Calculations on a free-standing 2.99 nm thick (0001) film of Ru (P63/mmc) (14 atomic layers, with 7.9 H atoms/nm² adsorbed in an ordered layer on the top face) with r²SCAN yield an adsorption height of H relative to the highest film atom of 1.04 Å and a minimum distance between adsorbed H and its nearest Ru neighbor of 1.87 Å.